{"formula": "GeSiC", "sg": "P3m1, #156", "xc": "DFT (PBEsol)", "remark": "without LO-TO splitting", "highest optical phonon frequency at Γ [1/cm]": 717}